Computed values

Q: What does r2SCAN give for Co-for-Sc substitution at the Σ3 (112)[1-10] STGB of L1_2 Al3Sc (replacing the most tightly squeezed scandium atom, one solute atom for every 1.64 nm²) (remark: not checked against measurements)?
A: The segregation energy from substitutional solution in the Al3Sc bulk (negative when the solute is bound) is -1.28 eV.

Q: What does r2SCAN give for S substituting for Al at the coincidence interface of Al3Sc(111) with O-terminated α-quartz SiO2(0001) (substituting on the most compressed Al site, one solute atom per 0.87 nm², matched at 3:4 surface cells, rotated by 30°, SiO2 strained by 1.7% and 1.7%) (remark: not checked against measurements; an idealized interface, with no sites tried inside the SiO2; the partner has distorted; a lower structure may exist; the solute relaxes over 1 Å off that site)?
A: The segregation energy from substitutional solution in the Al3Sc bulk (negative when the solute is bound) is -2.82 eV.